First-principles data

Calculations on S substituting for Ni at the (011) twin boundary in MnP-type NiSi (1.51 solute atoms per nm²) with PBEsol (remark: not checked against measurements) yield a segregation energy from the same sort of site in bulk NiSi (negative if bound) (most stable site) of -0.25 eV.